transition-state theory on RPBE//r²SCAN+rVV10 run on Si(100)-2×1 with the dangling bond of every dimer atom saturated by one F, etch step (*Si)2(*SiF)SiF + HF(g) → (*Si)(*SiF)SiF2 + *SiH (HF breaking the Si-Si back bond; biaxially strained by -2%), 1.14 nm² cell (remark: r2SCAN+rVV10 missed its lab check on barriers) finished: log10 of the rate of crossing the barrier in s⁻¹ (from the gas at 1 Torr, per free site, 25 °C) = -22.8, log10 of the rate of crossing the barrier in s⁻¹ (from the gas at 1 Torr, per free site, 250 °C) = -11.8, log10 of the rate of crossing the barrier in s⁻¹ (from the gas at 1 Torr, per free site, 600 °C) = -5.9